Task: estimate the PBEsol on HSE06 geometries result for a substitutional palladium impurity at the indium site in bixbyite In2O3 (Ia-3) (charge 0, spin 1/2, on the In site with 6 O at a mean 2.18 Å, about Ci symmetry, nucleus: In with 6 O at 2.12 to 2.23 Å, 3.81 Å from the atom with the most spin, mean of 2 alike).
Answer: quadrupole coupling eQVzz/h of ¹¹⁵In -116 MHz and net spin on the atom (in its Voronoi cell) 0.001 electrons